First-principles data

1. La6 O12 W1 in R-3, (11-20) slab, La-terminated, with O beneath, from the bulk band edges: r2SCAN ionisation energy 3.92 eV
2. rock-salt BaTe in Fm-3m, (210) surface, ending in half a plane of BaTe over BaTe, from the bulk band edges: HSE06 CBM depth below vacuum 2.50 eV; vs expt.: BaTe (cubic, Fm-3m): electron affinity 1.43 eV (298 K)
3. Zn3Sb2 (trizinc diantimonide) in C2/m, (001) slab, Zn-terminated, with Sb beneath: r2SCAN+rVV10 isotropic part of the surface stress tensor (positive for tension) 0.8 N/m
4. cubic double perovskite strontium aluminum niobate, Sm substitutional on Sr (Sm_Sr), at the chemical potential limit most favorable to the defect: r2SCAN with HSE06 band edges (remark: further charges may be stable) defect formation energy at mid-gap -0.75 eV
5. orthorhombic silicon diarsenide in Pbam, Sn substitutional on As (Sn_As), Wyckoff site 4h, x = 0.1, y = 0.61, z = 0.5: HSE06 (remark: further charges may be stable) (0/1-) level relative to the valence band maximum 0.56 eV, (0/1-) level's depth below the conduction band minimum 0.94 eV
6. NaZnPO4 (sodium zinc phosphate) in P2_1/c, Pm substitutional on Na (Pm_Na): r2SCAN with HSE06 band edges (remark: further charges may be stable) zero-phonon line for hole capture in charge state 0 4.40 eV, E_rel (h⁺ capture at q = 0) 1.18 eV, average phonon energy for hole capture in charge state 0 56 meV, HR factor S, lower limit (h⁺ capture, charge state 0) 21.3, classical barrier for nonradiative hole capture in charge state 0 2.19 eV, emission maximum assuming radiative hole capture by a center of charge 0 3.22 eV
7. Cr2P (dichromium phosphide) in P-62m: r2SCAN d_NN(Cr–P) 2.36 Å
8. Ag1 O7 Se2 Ta1 in Cmcm, (310) slab, terminated by OSe (out of O2Se), with 2 O, half a layer of Ag, Se, 2 O, O (out of O2Se) and Ta2O2 beneath, from the bulk band edges: HSE06 CBM depth below vacuum 2.57 eV
9. O6 Sc2 W1 in P4_2/mnm, (110) slab, O-terminated, with 2 O beneath, from the bulk band edges: HSE06 CBM depth below vacuum 4.36 eV
10. A15 Mo3Ge, (211) slab, Mo-terminated, with MoGe beneath: r2SCAN isotropic part of the surface stress tensor (positive for tension) 3.5 N/m
11. Ag1 Mo1 O6 P1 in P2_1/c, self-localized electron: r2SCAN polaron binding energy 0.52 eV, level depth from the CBM (E_CBM − E) 1.15 eV, energy cost of the lattice distortion 0.63 eV, hopping energy barrier E_hop 0.16 eV
12. Ba2CaWO6 (barium calcium tungstate) in I4/m, Ba vacancy (V_Ba): r2SCAN with HSE06 band edges (remark: further charges may be stable) no. of unpaired electrons for defect charge +2 0.00, no. of unpaired electrons for defect charge -1 1, no. of unpaired electrons for defect charge -2 0.00
13. P1 S1 Se3 Y1 in P-1: r2SCAN+rVV10 layer thickness d (between outermost atomic centres) 5.56 Å, basal spacing of the crystal 7.02 Å, shortest interlayer contact 3.65 Å
14. Au1 Ca1 Ga1 in Pnma, (101) slab, Ca2Au-terminated, with Ga beneath: r2SCAN surface energy σ 0.74 J/m2
15. Al1 Cu1 S4 Zn2 in I-42m, Al antisite on the Zn site (Al_Zn): r2SCAN with HSE06 band edges (1+/1-) level relative to the valence band maximum 2.91 eV, (1+/1-) level's depth below the conduction band minimum 0.17 eV
16. CoSO4 in Cmcm, (001) surface, ending in half a plane of Co over O: r2SCAN+U surface energy σ 0.79 J/m2
17. PdP2 (palladium diphosphide) in C2/c, (110) slab, terminated by half a layer of P, with Pd beneath, from the bulk band edges: r2SCAN ionisation energy 4.74 eV
18. Sc2 Se2 Te1 in Immm, Se self-interstitial (Se_i): r2SCAN+rVV10 with HSE06 band edges (remark: further charges may be stable) (0/1-) level relative to the valence band maximum 1.16 eV, (0/1-) level's depth below the conduction band minimum 0.18 eV, (1-/2-) level relative to the valence band maximum 1.24 eV, (1-/2-) level's depth below the conduction band minimum 0.09 eV
19. Ba1 Ca1 Ga1 Pd1 in R3m: r2SCAN+rVV10 d_NN(Pd–Ga) 2.56 Å, d_NN(Ca–Ga) 3.08 Å, d_NN(Ba–Pd) 3.37 Å
20. Al5 Ca2 Cu5 in Pmmm, (011) slab, terminated by 2 Cu, with CuAl3 beneath: r2SCAN work function Φ 4.41 eV
21. C14 YMg2 in P63/mmc, (10-11) surface, ending in half a plane of Mg over 2 Mg: r2SCAN surface relaxation Δz of the outer Mg atoms (relative to the slab center, outward positive) -0.30 Å
22. P6 Sb4 Se18 in P2_1/c, Sb vacancy (V_Sb), 4e site at (0.39, 0.21, 0.64), most favorable growth conditions for the defect: r2SCAN+rVV10 with HSE06 band edges (remark: further charges may be stable) formation energy in the +3 charge state with the Fermi level at the valence band maximum 0.67 eV, formation energy in the +2 charge state with the Fermi level at the valence band maximum 0.41 eV, formation energy in the +1 charge state with the Fermi level at the valence band maximum 0.64 eV, formation energy in the -1 charge state with the Fermi level at the valence band maximum 1.97 eV, formation energy in the -2 charge state with the Fermi level at the valence band maximum 2.88 eV, formation energy in the -3 charge state with the Fermi level at the valence band maximum 3.78 eV
23. Cu2 Hg1 S4 Sn1 in I-42m, Mg substitutional on Cu (Mg_Cu), at the chemical potential limit most favorable to the defect: r2SCAN with HSE06 band edges formation energy in the +1 charge state with the Fermi level at the valence band maximum 0.05 eV, formation energy in the 0 charge state with the Fermi level at the valence band maximum 0.74 eV
24. Sr2Au in C2/m: r2SCAN+rVV10 E_exf per unit area 48.8 meV Å⁻², exfoliation energy per atom 259 meV/atom, monolayer density of states at the Fermi level 0.64 per eV per atom, Φ_monolayer 3.07 eV, monolayer total magnetic moment 0.25 μB per formula unit
25. Cd1 Ga1 N1 O1 in Pca2_1, Ho substitutional on Cd (Ho_Cd), μ_i fixed by the host's decomposition phases: r2SCAN with HSE06 band edges formation energy in the +1 charge state with the Fermi level at the valence band maximum -0.38 eV, formation energy in the 0 charge state with the Fermi level at the valence band maximum 1.25 eV
26. Ca1 O4 Sb2 in C2/m, (401) slab, terminated by Sb (out of CaSb), with O (out of SbO2), O, SbO (out of SbO2), Ca (out of CaSb) and O beneath, from the bulk band edges: HSE06 CBM depth below vacuum 1.74 eV
27. VSiF6 in R-3, (10-14) surface, ending in F over F and VSiF2, from the bulk band edges: HSE06 CBM depth below vacuum 1.61 eV
28. chalcopyrite BeSnAs2 in I-42d, interstitial Sn: r2SCAN with HSE06 band edges (remark: further charges may be stable) no. of unpaired electrons for defect charge +3 1, no. of unpaired electrons for defect charge +2 0.00, no. of unpaired electrons for defect charge 0 0.00
29. B1 Br1 O3 Pb2 in P321, B vacancy (V_B), at the chemical potential limit most favorable to the defect: r2SCAN with HSE06 band edges (remark: further charges may be stable) formation energy in the +2 charge state with the Fermi level at the valence band maximum 2.00 eV, formation energy in the +1 charge state with the Fermi level at the valence band maximum 2.57 eV, formation energy in the 0 charge state with the Fermi level at the valence band maximum 3.76 eV, formation energy in the -1 charge state with the Fermi level at the valence band maximum 4.95 eV, formation energy in the -2 charge state with the Fermi level at the valence band maximum 6.72 eV, formation energy in the -3 charge state with the Fermi level at the valence band maximum 8.96 eV
30. monoclinic HfO2 in P21/c, Ba on Hf's site next to Ca on Hf's site: PBE0 metastable (3-/4-) level relative to the valence band maximum 2.71 eV
31. Ca1 Cu1 P1 in P6_3/mmc, Mg substitutional on Cu (Mg_Cu): HSE06 (1+/0) level relative to the valence band maximum 0.38 eV, (1+/0) level's depth below the conduction band minimum 0.04 eV
32. Bi1 O4 Sc1 in P2/c, (010) slab, terminated by 2 O, with Bi beneath: r2SCAN surface energy σ 1.25 J/m2